DFT results

sodium silver selenide NaAgSe (space group Cmme) by r²SCAN (remark: doubtful: it includes the strain energy of another functional's geometry) => enthalpy of formation -0.7 eV atom⁻¹